DFT results

- Ba15Be4O12Te7 in P-3m1: r2SCAN meta-GGA computed band gap 2.14 eV
- NaBa2IO6 in Fm-3m: the Bethe-Salpeter equation (on r2SCAN's bands) binding energy of the lowest singlet exciton by the Bethe-Salpeter equation 0.933 eV, height of the first bright exciton above the lowest singlet 812 meV, height of the lowest singlet exciton above the lowest triplet 305.6 meV